First-principles data

Compound, System, Functional, Remark, Total-energy difference E − E(polar) [meV per 5-atom cell]
an α-In2Se3-type monolayer of Al2O3, "in a form with sixfold metals and the middle anion centred (AbCaB), on the polar form's lattice", r²SCAN, not checked against measurements, 49.75
an α-In2Se3-type monolayer of Ga2S2Se (S-Ga-S-Ga-Se from the bottom), "the polar form is the one with its fourfold metal below, in a form with the polarity reversed, on its own relaxed lattice", LDA, not checked against measurements, 31.04
"monolayer of In2SeTe2 adopting the α-In2Se3 structure, layer sequence Te–In–Se–In–Te from top to bottom", "in a form with sixfold metals and the middle anion off-centre, on its own relaxed lattice", LDA, "not checked against measurements; the gap closes away from the polar form, so it's sensitive to the k-mesh", 63.78
α-In2Se3-type monolayer of GaInSe3 (Se-Ga-Se-In-Se from the bottom), "the polar form is the one with its fourfold metal below, in a form that is polar, but stacked as AbBaC, on the polar form's lattice", LDA, not checked against measurements, 9.59
α-In2Se3-type monolayer of GaInS3 (S-Ga-S-In-S from the bottom), "the polar form is the one with its fourfold metal below, in a form that is polar, but stacked as AbBaC, on its own relaxed lattice", r²SCAN, not checked against measurements, 2.91